DFT results

At the WC level, orthorhombic Li2HgGeS2Se2 (Fmm2) (-2% equibiaxial strain in (001)) shows an average electron effective mass of 0.17 m₀.
According to DFT-PBEsol, orthorhombic cadmium diphosphide (+2% equibiaxial strain in (100)) has an average electron effective mass of 0.54 m₀.
At the DFT-HSE06 level, monoclinic CdZrSi2O7 (C2) (-3% uniaxial strain parallel to [100]) shows an average electron effective mass of 0.55 m₀.
According to HISS, trigonal UBi2O6 (P-3m1) (+2% equibiaxial strain in (0001)) has an average electron effective mass of 3.64 m₀.